{"compound": "YSc3InN5", "space_group": "Imm2", "system": "at 15 GPa", "method": "PBE", "volume [Å^3/atom]": 12}
{"compound": "HfZn3", "space_group": "Pm-3m", "method": "RPBE", "lowest zone-center optical phonon frequency (negative if imaginary) [cm⁻¹]": 106.8}
{"compound": "CoFe3B4", "space_group": "Pm", "system": "-1.2% biaxial strain in the (010) plane", "method": "MACE-MPA-0 (machine-learned potential)", "volume [Å^3/atom]": 8}
{"compound": "Al3InGa2N6", "space_group": "P3m1", "system": "on the lattice of Sc3InGa2N6", "method": "r²SCAN", "computed min. direct gap [eV]": 1.154}
{"compound": "Pt3Fe3Co2", "space_group": "P-4m2", "method": "LDA", "near-Fermi-level density of states (DOS, window half-width ≈ 0.2 eV) [states/eV per atom]": 1.138, "spin polarization near E_F [%]": -25.14, "largest atomic spin magnetic moment [μ_B]": 2.630}
{"compound": "Hg3AsSe4I", "space_group": "P6_3mc", "system": "at 4.5 GPa", "method": "GLLB-SC", "harmonic mean of the directional hole effective masses [m0]": 0.777}
{"compound": "Li2CrFeO4", "space_group": "I-4m2", "method": "PBEsol", "computed E_gap [eV]": 0.0}
{"compound": "IrSi", "space_group": "F-43m", "system": "at 12 GPa", "method": "RPBE", "remark": "without LO-TO splitting", "top zone-centre optical mode [cm⁻¹]": 448}
{"compound": "Pb2ZrNbO6", "space_group": "P4/mmm", "system": "+1.2% uniaxial strain along [100]", "method": "PET-OMAD-S (machine-learned potential)", "strain energy [meV atom⁻¹]": 0.823, "σ_uniaxial (tensile > 0) [GPa]": 1.584}
{"compound": "Li4AuCuSb2", "space_group": "R3m", "system": "+1% biaxial strain in the (0001) plane", "method": "PET-OMat-S (machine-learned potential)", "lowest zone-center optical phonon frequency (negative if imaginary) [cm⁻¹]": 35.72}
{"compound": "Mn2CoNiP2", "space_group": "Pmn2_1", "method": "PBEsol", "near-Fermi-level density of states (DOS, window half-width ≈ 0.4 eV) [states/eV per atom]": 0.599, "spin polarization near E_F [%]": -46.75, "largest atomic spin magnetic moment [μ_B]": 2.379}
{"compound": "gallium(II) selenide", "system": "2D sheet, +1% biaxial strain in its plane", "method": "MACE-MPA-0 (machine-learned potential)", "lowest zone-center optical phonon frequency (negative if imaginary) [cm⁻¹]": 55.56}